DFT results

r²SCAN+rVV10 predicts that single Br atom, free-standing graphene, 21.8° tilt grain boundary of 5- and 7-rings (remark: barely checked against measurements; a lower site may be missing) has an adsorption energy at the most favorable site (isolated-atom reference, positive if exothermic) of 0.79 eV, a deepest-site binding energy relative to ½ Br2 (negative if favourable) of 0.37 eV and a deepest-site energy referenced to an adatom on the defect-free sheet of -0.05 eV.
r²SCAN gives interstitial C paired with interstitial O in hexagonal Ru [P63/mmc, No. 194] (pair at 2.19 Å in a cell of 96 lattice sites, bridged by 3 host atoms, 6 Ru in the first shell of C, 4 in that of O) (remark: not checked against measurements; may not be converged with the cell's size) an E_bind (> 0 attractive, < 0 repulsive) of -1.503 eV.
RPBE on rescaled r²SCAN geometries predicts that the substitutional Al-W pair (both on Cu sites) in cubic Cu [Fm-3m, No. 225] (108-site supercell, pair separation 4.42 Å, lattice-site separation 4.37 Å, 2 common host neighbors) (remark: the same calculation in r2SCAN missed its lab check on indium's pairs in Cu and Ag) has an E_bind (> 0 attractive, < 0 repulsive) of 0.059 eV.
PBEsol on rescaled r²SCAN geometries predicts that the O-S pair (interstitial O and S on Mo's site) in Mo [Im-3m] (108-site supercell, 4.09 Å apart, sharing 1 host neighbour, O beside 5 Mo) (remark: not checked against measurements; the interaction reaches far, so further shells and periodic images may matter) has an E_bind (> 0 attractive, < 0 repulsive) of 0.613 eV.
RPBE on r²SCAN+rVV10 geometries predicts that one Al atom on free-standing pristine monolayer 1H-MoTe2 (remark: the same calculation in r2SCAN+rVV10 missed its lab check; at its deepest site the atom has taken the place of one Mo, which it pushed off) has an adsorption energy at the most stable site, relative to the isolated atom (positive = bound) of 1.15 eV.
r²SCAN gives the C-N pair (both atoms off-center substitutionals on Ni sites) in orthorhombic NiSi [Pnma, No. 62] (MnP-type, 96-site supercell, C–N distance 5.17 Å, lattice-site separation 4.08 Å, no common host neighbors, C coordinated by 4 Si and 1 Ni, N by 3 Si and 1 Ni) (remark: not checked against measurements; may include binding to the vacancies beside the guests; the interaction reaches far, so further shells and periodic images may matter) an E_bind (> 0 attractive, < 0 repulsive) of 0.159 eV.
r²SCAN+rVV10 predicts that lone gallium atom on a free-standing one-layer InSe membrane with one missing Se atom in the top face (remark: this method missed its lab check; a lower state that displaces an atom of the sheet isn't counted) has an adsorption energy at the most stable site, relative to the isolated atom (positive = bound) of 2.23 eV, a ΔE at the most stable site vs. bulk Ga of 0.80 eV and an energy relative to an adatom on the pristine sheet at its deepest site of -1.20 eV.
RPBE on r²SCAN+rVV10 geometries predicts that one niobium atom on an unsupported 1H-WS2 monolayer with two neighbouring sulfur vacancies on the upper side (remark: the same calculation in r2SCAN+rVV10 missed its lab check) has an adsorption energy at the most stable site, relative to the isolated atom (positive = bound) of 5.17 eV, a saddle-point energy for permeation relative to the free atom of -1.15 eV, an energy relative to an adatom on the pristine sheet at its deepest site of -3.57 eV and a saddle-point energy for permeation through the sheet, relative to an adatom on the pristine sheet of 0.45 eV.